Calculated properties

| compound | case | method | remark | result |
|---|---|---|---|---|
| subsurface N_i in TaSi2(10-12) (Si termination) | the most weakly bound atom of an adsorbed layer of 4.9 N atoms/nm² (5 per cell), with the others left on the surface, most stable site 2.15 to 4.3 Å deep | rev-vdW-DF2 | - | maximum displacement of a substrate atom due to all N atoms in the supercell 1.06 angstrom; total host strain energy E_strain from all N atoms in the cell 3.71 eV |
| atomic F on the Si-terminated hexagonal MoSi2(10-11) surface | 1.4 F atoms/nm², most stable site | rev-vdW-DF2 | - | maximal displacement magnitude among host atoms 0.16 angstrom; E_strain(host) 0.12 eV |
| H adatom on the stepped Rh(211) surface | 1.4 H atoms/nm², most stable site | rev-vdW-DF2 | - | maximal displacement magnitude among host atoms 0.02 angstrom; E_strain(host) 0.01 eV |
| subsurface H (interstitial) at stepped Ru(10-15) | the most weakly bound atom of an adsorbed layer of 9.9 H atoms/nm² (10 per cell), with the others left on the surface, most stable site 2.15 to 4.3 Å deep | rev-vdW-DF2 | - | maximum displacement of a substrate atom due to all H atoms in the supercell 0.12 angstrom; total host strain energy E_strain from all H atoms in the cell 0.32 eV |
| subsurface N (interstitial) at stepped Mo(321) | the most weakly bound atom of an adsorbed layer of 5.4 N atoms/nm² (3 per cell), with the others left on the surface, most stable site 2.15 to 4.3 Å deep | rev-vdW-DF2 | a whole plane shifted sideways, so it may depend on the slab's size | maximum displacement of a substrate atom due to all N atoms in the supercell 0.86 angstrom; total host strain energy E_strain from all N atoms in the cell 2.65 eV |